Crystal, Space group, Method, Result
rhombohedral O₁₂Sb₃TlZn₄, "R3, no. 146", r²SCAN + SOC, valence spin splitting 0.00 meV; conduction spin splitting 0.00 meV
tetragonal Cl₄LiU, "I4₁/a, no. 88", r²SCAN+U, effective density of valence states at 300 K 1.6e+21 per cm³; distance to the next valence band of its spin 0.00 eV; distance to the valence top of the other spin 2.78 eV
orthorhombic MgSc₁₄Zr, "Amm2, no. 38", DFT-r2SCAN, field gradient Vzz (Mg) -0.56 ×10²¹ V/m²; field gradient's asymmetry (Mg) 0.41; quadrupole coupling size (Mg) 2.71 MHz; highest NQR line (Mg) 0.789 MHz; field gradient Vzz (Zr) -2.37 ×10²¹ V/m²; field gradient's asymmetry (Zr) 0.76
monoclinic BrH₂O₂Y, "P2₁/m, no. 11", r²SCAN+rVV10, mean Bader charge (Y) 2.27 e; mean Bader charge (O) -1.35 e; mean Bader charge (H) 0.58 e; mean Bader charge (Br) -0.75 e
triclinic AgF₆Sr₂, "P1̄, no. 2", DFT-r2SCAN, Curie Weiss temperature 2.5 K
tetragonal CuGa₅Te₈, "P4̄2m, no. 111", r²SCAN+rVV10 shifted to the HSE06 gap, theoretical onset above band gap 0.21 eV; onset of direct absorption at 10 per μm 1.99 eV; direct absorption at 589 nm 10 per μm; efficiency of an ideal solar cell 0.5 μm thick by direct absorption 25.6 %
monoclinic CdCl₄NaRb, "P2₁/m, no. 11", r²SCAN+rVV10, electron density of states mass 0.50 m_e; effective density of conduction states at 300 K 8.8e+18 per cm³; distance to the next conduction band 1.19 eV; hole mass 1.6 m_e; hole density of states mass 6.5 m_e; effective density of valence states at 300 K 4.2e+20 per cm³
orthorhombic MoNi₆Sc, "Pmm2, no. 25", DFT-r2SCAN, mean Bader charge (Sc) 1.52 e; mean Bader charge (Mo) 0.72 e; mean Bader charge (Ni) -0.37 e
orthorhombic FeGaNb, "Imma, no. 74", DFT-r2SCAN, absorption of a small sphere in water (400 to 700 nm) 13 μm²/μm³; absorption of a small sphere in water (700 to 1350 nm) 4.5 μm²/μm³
Mg5Pd6P, Cmmm, DFT-r2SCAN, permittivity at 633 nm (ε1) -6.7; permittivity at 633 nm (ε2) 11
triclinic C₃₅H₃₀BrFN₄O₄, "P1, no. 1", r²SCAN+rVV10, electron density of states mass 7.5 m_e; effective density of conduction states at 300 K 5.2e+20 per cm³; distance to the next conduction band 1.07 eV; hole mass 22 m_e; hole density of states mass 9.8 m_e; effective density of valence states at 300 K 7.7e+20 per cm³
YMoO4, C2/c, r²SCAN+U, distance to the next valence band of its spin 0.11 eV
monoclinic Ca₄In₂Sn₅, "P2/m, no. 10", DFT-r2SCAN, colour CIELAB (L*) 87; colour CIELAB (a*) 0.00; colour CIELAB (b*) 4; colour CIELAB (C*) 4
Ca4YIn5, P4/mmm, DFT-r2SCAN, "electrons per atom (filled shells, Y 4d) 2.1; band centre from the Fermi level (filled shells, Y 4d) -2.00 eV; electrons per atom (filled shells, In 5s) 1.5; band centre from the Fermi level (filled shells, In 5s) -5.41 eV; electrons per atom (filled shells, In 5p) 2.6; band centre from the Fermi level (filled shells, In 5p) -1.71 eV"
Zr4Co4Si7, I4/mmm, DFT-r2SCAN, interband ε2 (0.5 eV) 77; interband ε2 (0.75 eV) 51; interband ε2 (1 eV) 31; interband ε2 (1.25 eV) 26; interband ε2 (1.5 eV) 20; interband ε2 (2 eV) 16
cubic CoHfPdZn, "F4̄3m, no. 216", DFT-r2SCAN, bulk modulus 157 GPa